First-principles data

We ran r²SCAN+rVV10 on a surface O atom (bonded to Al, and to W of the adsorbate; 1.4 Å above the adsorbate-free surface's top heavy atom) beside reacted WOCl4 (split into Cl2OW (on Al and O) and 2 × Cl (on Al)) on bare α-Al2O3(0001) (coverage 0.73 per nm²) (remark: other products may be lower) and found that its bond length O-Al is 1.93 Å and its bond length O-W (to the adsorbate) is 1.76 Å.

We ran PBE0-D3(BJ)//ωB97X-D3(BJ) on the vapor-phase ligand metathesis of ZrCl4 with SiF4 giving ZrCl3F and SiClF3 (remark: not checked against measurements) and found that its reaction enthalpy at 298 K is 32.6 kJ/mol.

We ran r2SCAN meta-GGA on Si on In's site next to a vacancy of O in bixbyite In2O3 in Ia-3 (charge +3, C1 symmetry) and found that its mean distance from Si to 4 O neighbours (for the defect's Si) is 1.677 Å and its net spin moment is 0 μB.

We ran ωB97M-V/SMD//B3LYP-D4 on the aqueous oxidation of the Si-Si bond of SiF-Si at a corner of a ten-atom cage cut from silicon and capped with H, as on a (111) face (a cluster model of silicon) by H2O2 with HF (3 further explicit waters, etchant at 1 mol/L, its parts already together, multistep oxidation) (remark: this method missed its lab check; the change with temperature is unreliable) and found that its Gibbs energy barrier at 80 °C (largest rise from the reactants or any minimum reached first) is 96.1 kJ/mol and its log10 of the Eyring rate per bond in s⁻¹ (80 °C, 1 mol/L of preassociated etchant) is -1.4.

When cleavage on the (10-10) plane of InP in P63mc (wurtzite structure, cut between atomic planes 2.41 Å apart, with In and P outermost on both sides) is calculated with r2SCAN meta-GGA, the density of broken bonds is 7.0 per nm² and the longitudinal elastic stiffness along the plane's normal is 117 GPa.

We ran RPBE on r²SCAN geometries on Ta incorporated on the Al sublattice in Ti2AlN (titanium aluminum nitride) in No. 194 (remark: not checked against measurements) and found that its solution energy (against bulk Ta and bulk Al) is 1.27 eV.

We ran r²SCAN+rVV10 on the etch step Br2(g) → Br (on 1 O) + Br (on 1 Zr) (Br2 breaking its Br-Br bond) on clean m-ZrO2 (-111) surface (1.33 nm² surface cell) (remark: so low a frequency is only rough) and found that its lower bound on the transition state's imaginary frequency is 38 cm-1.

We ran HSE06 + one-dimensional multiphonon theory on As on Si's site next to C on O's site in α-quartz SiO2 in P3221 (net spin 1 μB at charge +2 and 0 μB at charge +1) (remark: it has rearranged away from the named sites; the same atoms are lower as another defect; the repulsion is overstated; such values missed their lab check badly, and real capture can be far faster) and found that its direct multiphonon capture cross-section at 300 K (hole capture at charge +1) is 4e-24 cm², its direct multiphonon capture cross-section at 450 K (hole capture at charge +1) is 7.4e-23 cm², its direct multiphonon capture coefficient at 300 K (hole capture at charge +1) is 2.3e-17 cm³/s and its activation energy of the capture cross-section near 300 K (hole capture at charge +1) is 0.20 eV.

When θ-CuAl2 with Zn substituted on Cu sites at the (112)[1-10] symmetric tilt grain boundary (solute swapped for a Cu atom 1.5 Å from the plane of the boundary, one per 0.83 nm² of boundary area) is calculated with r2SCAN meta-GGA (remark: not checked against measurements), the segregation energy from a substitutional site in bulk CuAl2 (negative if bound) is 0.03 eV.

When MgZnO2 (Pmc21) with Ga on 6.25% of the Mg sites (1.3×10²¹ cm⁻³) (ordered alloy, periodic array of neutral dopants, at the undoped r2SCAN lattice, no spin-orbit coupling) is calculated with TASK on r²SCAN geometries (remark: not checked against measurements), the number of free electrons per dopant is 1.

When gaseous SiH2ClI (name: chloroiodosilane) is calculated with binary-encounter-Bethe (BEB) theory on Hartree-Fock orbitals with an ωB97M-V threshold (remark: this method missed its lab check), the peak total electron-impact ionization cross section is 12.0 Å².

When Mg incorporated on the Hf sublattice in HfO2 (hafnium oxide) in No. 29 (spin-polarized, total moment 1 μB at charge state +1 and 0 μB at charge state 0, not the lowest-energy structure but a metastable one at charge state 0) is calculated with HISS (remark: the same atoms are lower as another defect; this method missed its lab check), the transition level above valence band (+1/0) is 1.47 eV and the transition level below conduction band (+1/0) is 5.50 eV.

When an N atom (in C10H31N5Ta, which has no bond to the surface; bonded to H, 2 C and Ta; donating an H bond to O) of reacted Ta(NMe2)5 (turned into C10H31N5Ta (with H from the slab, with no bond to the surface)) on (0001) surface of β-Si3N4 with OH and NH coverages of 6.0 and 6.0 nm⁻² (adsorbate coverage of 0.67 per nm²) is calculated with r²SCAN ΔSCF on r²SCAN+rVV10 geometries (remark: its lab check passed, but had no case like this; the surface is metastable, as it has a lower form; other products may be lower), the core-level N 1s binding energy (from the vacuum level of the adsorbate-free surface, calibrated to one measured line) is 405.15 eV, the core-level N 1s binding-energy shift (relative to the substrate's own line) is 2.32 eV, the initial-state part of the N 1s shift (relative to the substrate's own line) is 1.65 eV and the final-state (screening) part of the N 1s shift (relative to the substrate's own line) is 0.67 eV.

We ran r²SCAN-D4//rev-vdW-DF2 on solid Ti2(dmae)4(C2H4O2)2 (C2H4O2 has SMILES [O-]CC[O-]) (crystalline molecular solid, P-1 symmetry, primitive-cell Z = 1) (remark: the same calculation in rev-vdW-DF2 missed its lab check on differences between like compounds; melting and decomposition are ignored; this method overstates metal-organics' vapor pressures, on average over tenfold) and found that its log10 of the vapor pressure in Pa (25 °C) is -5.9, its log10 of the vapor pressure in Pa (175 °C) is 1.5, its log10 of the vapor pressure in Pa (225 °C) is 3.0, its log10 of the vapor pressure in Pa (275 °C) is 4.2 and its sublimation temperature at a vapor pressure of 1 Torr is 468 K.

We ran HSE06 hybrid DFT on the Co interstitial in InAl3P4 (indium aluminum phosphide) in No. 215 (ordered alloy) and found that its distance from the Co atom to its nearest neighbour, P (charge +2) is 2.35 Å, its distance from the Co atom to its nearest neighbour, P (charge +1) is 2.36 Å and its distance from the Co atom to its nearest neighbour, P (charge 0) is 2.28 Å.

When the reaction SiClI2* → SiClI* + I* on Si-terminated Mo5Si3(110) is calculated with r²SCAN+rVV10//rev-vdW-DF2 (remark: the same calculation in rev-vdW-DF2 missed its lab check; further bonds break past the saddle), the activation barrier from the adsorbed reactant is 0.19 eV.